Compound, Case, Method, Indium–arsenic separation along the bond to the leaving group [Å], Imaginary frequency (absolute value) [1/cm]
second saddle point along the reaction path for In–As bond rupture by HF in water-solvated In(OH)2(H2O)-AsH2 (cluster model for InAs), "4 further explicit waters, etchant at 1 mol/L, a path on which the metal first binds the new group; at this point: 3 H transfers", B3LYP-D4/C-PCM, 2.606, 1077